Calculated properties

Calculations on intermetallic RuIr2NiAl4 (space group R-3m) with PET-OMat-S (machine-learned potential) yield a G_H of 87.48 GPa, a Young's modulus (Voigt–Reuss–Hill average) of 229.2 GPa, a c11 of 341.3 GPa, a c12 of 141.0 GPa, a c13 of 120.6 GPa and a c33 of 363.7 GPa.
Calculations on a Ge_{Al} center (site 2 of 4) in Al4Se3S (space group P3m1) (1-in-16 replacement) with LDA (remark: doubtful: it includes the strain energy of another functional's geometry) yield a ΔE_sub of 1.63 eV.